Simulation summary

GaAl₇O₁₂ [R3̄, rhombohedral], interstitial magnesium by r²SCAN, against HSE06's band edges => ionisation energy of the defect's deepest level with respect to the closer band edge 1.77 eV
Cu₂GeO₃ [Cc, monoclinic], boron atom occupying a germanium lattice site by r²SCAN, against HSE06's band edges => ionisation energy of the defect's deepest level with respect to the closer band edge 0.63 eV
CuGa₃As₂Te₂ [P4̄m2, tetragonal], interstitial aluminum by r²SCAN+rVV10, against HSE06's band edges => ionisation energy of the defect's deepest level with respect to the closer band edge 0.34 eV
KPrF4 [Pnma], interstitial H by r²SCAN+rVV10, against HSE06's band edges (remark: 4f levels left out) => ionisation energy of the defect's deepest level with respect to the closer band edge 3.32 eV, defect donor level below the conduction band edge 3.32 eV, acceptor energy level EA measured from the top of the valence band 6.22 eV, formation energy of interstitial H⁺ with the Fermi level at the valence band maximum -3.42 eV
rock-salt PbSe [Fm-3m], interstitial Fe by r²SCAN+rVV10, against HSE06's band edges => ionisation energy of the defect's deepest level with respect to the closer band edge 0.04 eV
Sr₃N₂ [Ia3̄, cubic], germanium atom occupying a nitrogen lattice site by r²SCAN+rVV10, against HSE06's band edges => ionisation energy of the defect's deepest level with respect to the closer band edge 0.55 eV, Ge donor level below the conduction band minimum 0.55 eV, Ge acceptor transition level relative to the VBM 1.22 eV
cubic perovskite SrSiO₃, boron atom occupying a silicon lattice site by r²SCAN, against HSE06's band edges => ionisation energy of the defect's deepest level with respect to the closer band edge 1.12 eV, acceptor energy level EA measured from the top of the valence band 1.12 eV
BeCdGe₂As₄ [I4̄, tetragonal], interstitial zinc by r²SCAN, against HSE06's band edges => ionisation energy of the defect's deepest level with respect to the closer band edge 0.19 eV
Ag₂HgSiSe₄ [I4̄2m, tetragonal], interstitial hydrogen by r²SCAN+rVV10, against HSE06's band edges => ionisation energy of the defect's deepest level with respect to the closer band edge 0.02 eV, defect donor level below the conduction band edge 0.02 eV, acceptor energy level EA measured from the top of the valence band 0.91 eV, formation energy of interstitial H⁺ with the Fermi level at the valence band maximum 0.64 eV
3C-SiC [F-43m], Ga on Si's site by r²SCAN, against HSE06's band edges => ionisation energy of the defect's deepest level with respect to the closer band edge 0.27 eV, Ga acceptor binding energy measured from the VBM 0.27 eV
Zn3WN4 [Pmn21], Sn on W's site by r²SCAN, against HSE06's band edges => ionisation energy of the defect's deepest level with respect to the closer band edge 0.86 eV
CaY₂O₄ [Fd3̄m, cubic], yttrium self-interstitial by r²SCAN, against HSE06's band edges => ionisation energy of the defect's deepest level with respect to the closer band edge 0.92 eV
MgIn₂N₂ [R3̄m, rhombohedral], interstitial iron by r²SCAN, against HSE06's band edges => ionisation energy of the defect's deepest level with respect to the closer band edge 0.21 eV
SiSe₂ [P2₁/c, monoclinic], arsenic atom occupying a selenium lattice site by r²SCAN+rVV10, against HSE06's band edges => ionisation energy of the defect's deepest level with respect to the closer band edge 1.60 eV, defect donor level below the conduction band edge 2.67 eV, acceptor energy level EA measured from the top of the valence band 1.64 eV, classical energy barrier to non-radiative capture at the defect 1.65 eV, acceptor-related emission peak energy 1.36 eV
Lu₃Ga₅O₁₂ garnet, interstitial gold by r²SCAN, against HSE06's band edges => ionisation energy of the defect's deepest level with respect to the closer band edge 1.24 eV
spinel CuIn₅S₈, phosphorus atom occupying a sulfur lattice site by r²SCAN, against HSE06's band edges => ionisation energy of the defect's deepest level with respect to the closer band edge 0.34 eV, dopant acceptor level above the VBM 0.34 eV